r2SCAN+rVV10 shifted to the HSE06 gap gives CsAgHgS2 (Cmme, orthorhombic) a refractive index at long wavelengths of 2.34, an electronic permittivity of 5.46, a refractive index at 589 nm of 2.51, a birefringence at long wavelengths of 0.035, a birefringence at 589 nm of 0.050 and an onset of direct absorption at 1 per μm of 2.74 eV.
r2SCAN predicts that ScVFe4 (F-43m, cubic) has a log moment slope with log volume of 0.94 and a hydrostatic bulk modulus of 128 GPa.
r2SCAN predicts that CsV2AsO8 (P-3, trigonal) has an energy above hull of 14 meV/atom, a cohesive energy of 5.13 eV/atom and a density of 3.76 g/cm³.
HSE06 gives Pt3O4 (Pm-3n) a calculated band gap of 0.0 eV.
r2SCAN+U+rVV10 gives MnIn2Cl4 (Pbam, orthorhombic) an electron effective mass of 0.48 electron masses.
r2SCAN predicts that GdP5 (P21/m, monoclinic) has a distance to the next valence band of its spin of 0.18 eV.
r2SCAN gives Ba2Ti3O8 (C2/m) an electron effective mass of 3.30 electron masses.
r2SCAN predicts that Ge7Si9 (Pm, monoclinic) has an elastic constant (C11) of 150 GPa, an elastic constant (C12) of 53.7 GPa, an elastic constant (C13) of 53.5 GPa, an elastic constant (C22) of 180 GPa, an elastic constant (C23) of 25.5 GPa and an elastic constant (C33) of 179 GPa.
r2SCAN predicts that Mg3Ir3Ga2B (P-62m, hexagonal) has a nearest neighbours (Ir–B) of 2.27 Å, a nearest neighbours (Mg–B) of 2.57 Å and a nearest neighbours (Ir–Ga) of 2.64 Å.
r2SCAN predicts that Ca8Pd3Au2 (Cmmm, orthorhombic) has a reflectance (450 nm) of 62 %, a reflectance (550 nm) of 68 %, a reflectance (633 nm) of 70 % and a reflectance (650 nm) of 70 %.
r2SCAN gives TaMoCo (Ima2) a colour CIELAB (L*) of 83, a colour CIELAB (a*) of 0.00, a colour CIELAB (b*) of 4 and a colour CIELAB (C*) of 4.
r2SCAN predicts that ScTi3As2 (I4mm) has a formation energy of -1.0 eV per atom.
r2SCAN gives V2Ni3Pd4 (C2/m, monoclinic) an electrons per atom (filled shells, V 3d) of 3.8, a band centre from the Fermi level (filled shells, V 3d) of -2.10 eV, an electrons per atom (filled shells, Ni 3d) of 8.8, a band centre from the Fermi level (filled shells, Ni 3d) of -1.63 eV, an electrons per atom (filled shells, Pd 4d) of 9.2 and a band centre from the Fermi level (filled shells, Pd 4d) of -3.63 eV.
r2SCAN gives Ti2Ru3Sb2 (R3m, rhombohedral) a hole mass (in the ab plane) of 0.80 m_e and a hole mass (along c) of 0.39 m_e.
r2SCAN gives MgAl2Si6O16 (P1) an elastic constant (C44) of 34.5 GPa, an elastic constant (C55) of 35.3 GPa, an elastic constant (C66) of 36.0 GPa, an elastic constant (C14) of 17.8 GPa, an elastic constant (C15) of 8.8 GPa and an elastic constant (C16) of -4.2 GPa.
r2SCAN+rVV10 predicts that Hf3SbS8 (R-3m, rhombohedral) has a formation energy of -1.4 eV per atom.
r2SCAN+rVV10 shifted to the HSE06 gap predicts that CsSrPS4 (P21/m) has a refractive index at long wavelengths of 2.04, an electronic permittivity of 4.17, a refractive index at 589 nm of 2.10, a birefringence at long wavelengths of 0.044, a birefringence at 589 nm of 0.053 and a Abbe number of 24.
r2SCAN gives BaZnV2O7 (P21/c, monoclinic) an energy above hull of 0.0 meV/atom, a cohesive energy of 5.62 eV/atom and a density of 4.43 g/cm³.
r2SCAN+U predicts that Ga2V3O8 (C2/c, monoclinic) has an electron mass (along a) of 4.5 m_e, an electron mass (along c) of 6.0 m_e and an electron mass (along b) of 11 m_e.
r2SCAN gives FePt12Sn3 (P4/mmm) a volume of 16 Å³ per atom.
r2SCAN+rVV10 predicts that K8Sb2Te (Immm, orthorhombic) has a distance to the next valence band of 0.01 eV.
r2SCAN+rVV10 predicts that C12H24Cl2CuMn2N4O8 (P-1, triclinic) has an elastic constant (C11) of 32.1 GPa, an elastic constant (C12) of 16.7 GPa, an elastic constant (C13) of 15.6 GPa, an elastic constant (C22) of 28.7 GPa, an elastic constant (C23) of 10.3 GPa and an elastic constant (C33) of 32.9 GPa.
r2SCAN+rVV10 gives Ta4Pd3Te16 (C2/m, monoclinic) a colour CIELAB (L*) of 73, a colour CIELAB (a*) of 2, a colour CIELAB (b*) of 3 and a colour CIELAB (C*) of 4.
r2SCAN+rVV10 predicts that La4Sb2O (I4/mmm, tetragonal) has an electrons per atom (filled shells, Sb 5p) of 3.7, a band centre from the Fermi level (filled shells, Sb 5p) of -2.64 eV, an electrons per atom (filled shells, O 2p) of 4.6 and a band centre from the Fermi level (filled shells, O 2p) of -5.41 eV.
r2SCAN+rVV10 gives C13H18N4O2S (P-1, triclinic) a distance to the next valence band of 0.07 eV.
r2SCAN gives V5WAl2 (P-4m2) a log moment slope with log volume of 10.4 and a hydrostatic bulk modulus of 173 GPa.
HSE06 gives La2BiCuS5 (Pnma, orthorhombic) a calculated least direct gap of 1.70 eV, a calculated band gap with spin-orbit coupling of 1.59 eV and a calculated least direct gap with spin-orbit coupling of 1.61 eV.
r2SCAN predicts that Hf3Zr2Ge3 (P63/mcm, hexagonal) has a quadrupole coupling size (Zr) of 17.6 MHz, a highest NQR line (Zr) of 5.27 MHz, a field gradient Vzz (Ge) of 7.20 ×10²¹ V/m², a field gradient's asymmetry (Ge) of 0.91, a quadrupole coupling size (Ge) of 34.1 MHz and a highest NQR line (Ge) of 5.29 MHz.
r2SCAN+rVV10 shifted to the HSE06 gap gives Rb2Er2PaS6 (C2/m, monoclinic) a refractive index at 589 nm (perpendicular to the ab plane) of 2.07, a refractive index at 589 nm (along b) of 2.53 and a refractive index at 589 nm (along a) of 2.54.
r2SCAN gives KMnCrSe3 (P21/m) a hole mass (along b) of 0.28 m_e.
r2SCAN gives Mg4RhIrIn2 (P-6m2, hexagonal) a reflectance (450 nm) of 47 %, a reflectance (550 nm) of 54 %, a reflectance (633 nm) of 53 % and a reflectance (650 nm) of 52 %.
r2SCAN gives ScAu3Al2 (P63/mmc, hexagonal) a nearest neighbours (Au–Al) of 2.64 Å and a nearest neighbours (Sc–Au) of 2.90 Å.